DFT results

GeHfNZr (R3m, #160), [0001] axis strained uniaxially by +1.5% | DFT (PBEsol) | lattice constant a 3.223 Å | lattice constant c 20.48 Å | density 9.635 g/cm³ | mean distance to the nearest neighbour 2.380 Å | shortest distance from N to its first shell of neighbours 2.199 Å | longest distance from N to its first shell of neighbours 2.275 Å
BaF4Sr (P4/nmm, #129) | vdW-DF-cx | volume 18 Å³/atom